| compound | space group | method | formation energy [eV per atom] |
|---|---|---|---|
| Al3Zn | P-6m2, #187 | DFT (PBEsol) | 0.05 |
| Au5Al | Cmmm | hybrid DFT (HSE06) | -0.15 |
| elpasolite F6GaKRb2 | Fm-3m, #225 | hybrid DFT (HSE06) | -2.93 |
| Si11Sn3 | I-4m2, #119 | DFT (r2SCAN) | 0.11 |
| Ge2SnTe4 | C2/m, #12 | rev-vdW-DF2 | -0.12 |
| Ba2In | I4/mcm, #140 | PET-MAD-S 1.6 (machine-learned potential) | -0.38 |
| AlTa2W | P42/mmc, #131 | DFT (PBEsol) | -0.10 |
| scandium monosilicate (Sc2SiO5) | Cmc21, #36 | DFT (r2SCAN) | -3.48 |
| Al2Mg6N | Fm-3m, #225 | WC | -0.19 |
| B6Hf2Mg | P6/mmm, #191 | DFT (PBEsol) | -0.74 |
| ClLuO4P2 | P4/mmm, #123 | DFT (PBEsol) | -1.71 |
| Ge5SSe2Te2 | R-3m | DFT (r2SCAN) | -0.06 |